Simulation summary

## CsLiZrF6 in P-31c
PET-MAD-S 1.6+D3(BJ) (machine-learned potential) results
GH: 11.38 GPa
E_VRH: 30.12 GPa
highest phonon frequency at q = 0 for the cell used in the calculation: 602.8 cm-1
energy difference ΔE with respect to the P312 ordered configuration: -0.123 meV atom⁻¹
ν_VRH: 0.323
aggregate compressional wave velocity VP: 3.530 km/s

## pyrite-type PbO2
PET-OMat-S (machine-learned potential) results
GH: 55.72 GPa
E_VRH: 146.1 GPa
single-crystal elastic constant C11: 192.1 GPa
single-crystal elastic constant C12: 97.23 GPa
single-crystal elastic constant C44: 62.04 GPa
ν_VRH: 0.311